Computed values

1. Σ35 (513)[11-2] symmetric tilt grain boundary in rock-salt TiN: DFT-r2SCAN minimum N–N separation 2.44 Å, nearest-neighbor N-Ti distance (shortest) 1.93 Å, minimum Ti–Ti separation 2.84 Å
2. (10-16) twin boundary in TaN with the WC structure: DFT-r2SCAN shortest N–N interatomic distance 2.44 Å, d_min(N-Ta) 2.06 Å, shortest Ta–Ta interatomic distance 2.69 Å
3. the Σ13 (320)[001] symmetric tilt grain boundary in rock-salt ZrN: DFT-r2SCAN minimum N–N separation 2.86 Å, nearest-neighbor N-Zr distance (shortest) 2.13 Å, minimum Zr–Zr separation 2.91 Å